Computed values

compound, symmetry, system, method, remark, result
Mg9In4, I4/m, "neutral Mg vacancy (site 1 of 3), 39-atom cell, Mg-rich", MACE-MPA-0 (machine-learned potential), -, formation energy E_f 0.59 eV
monoclinic Bi2O4Zn, "C2/m, #12", "(010) slab, 8.5 Å thick film", HSE, -, calculated energy gap 3.17 eV
trigonal Ba3MnO9Ti2, "P-3m1, #164", "neutral vacancy on the Ti sublattice, calculated in a cell of 30 atoms", BLYP, -, net μ_spin per cell 6.014 μB; max. atomic spin moment ms 2.493 μB
monoclinic As3Ga7InP5, "Cm, #8", "Ge at the Ga position (site 6 of 7), 7.14% Ge doping", r²SCAN, "doubtful: the k-mesh, or the interpolation on it, may be too coarse", average of the 4 shortest interatomic distances from the doping site 2.434 Å